| Crystal | Theory | Result |
|---|---|---|
| S for Si in the film (site 2, with 1 Ge and 3 Si as neighbours) at a contact of amorphous Ti0.50(Si,Ge)0.50 on Si0.5Ge0.5, sample 7 | PET-MAD (a learned potential, unrelaxed) | segregation energy E_seg from the bulk -1.46 eV |
| Ga for Si in plane 3 (site 1, with 4 Si as neighbours) at a contact of amorphous Ti0.33Si0.67 on Si, sample 2 | r²SCAN (VASP, relaxed) | segregation energy E_seg from the bulk -0.366 eV; change in electron Schottky barrier height 0.439 eV; volume increase due to the dopant -1.76 Å³ |
| Se-doped a-Ti0.50Si0.50 contact on Si (sample 18, dopant on Si site 2 in the film, next to 4 Si) | r²SCAN (our DFT code, unrelaxed) | segregation energy E_seg from the bulk -0.932 eV; change in electron Schottky barrier height -0.723 eV |
| substitutional P on Si site 4 of plane 3, with 4 Si nearest neighbors, in sample 14 of an amorphous Ti0.50Si0.50 contact to Si | r²SCAN (VASP, relaxed) | segregation energy E_seg from the bulk -0.751 eV; change in electron Schottky barrier height -0.0891 eV; volume increase due to the dopant 1.59 Å³ |
| a-Ti0.50(Si,Ge)0.50/Si0.5Ge0.5 interface model 1 with Ga_Ge in plane 4 (site 4, first shell of 2 Ge and 2 Si) | HSE06 + spin-orbit coupling | segregation energy E_seg from the bulk -0.564 eV; change in electron Schottky barrier height 0.875 eV |
| substitutional In on Si site 1 of plane 4, with 4 Si nearest neighbors, in sample 2 of an amorphous Ti0.33Si0.67 contact to Si | r²SCAN (VASP, relaxed, force limit: 0.01, spin orbit: False) | segregation energy E_seg from the bulk -0.122 eV; change in electron Schottky barrier height 0.465 eV; volume increase due to the dopant 4.47 Å³ |
| tin incorporated in the film on the silicon site surrounded by 8 titanium and 1 silicon atoms (site 10) in sample 2 of silicon contacted with amorphous Ti0.62Si0.38 | PET-MAD (a learned potential, unrelaxed) | segregation energy E_seg from the bulk 1.10 eV |
| Se_Si at the a-Ti0.33(Si,Ge)0.67/Si0.5Ge0.5 contact (sample 4, plane 4, site 1, neighbours: 1 Ge, 3 Si) | r²SCAN (VASP, relaxed) | segregation energy E_seg from the bulk -0.258 eV; change in electron Schottky barrier height -0.440 eV; volume increase due to the dopant 9.28 Å³ |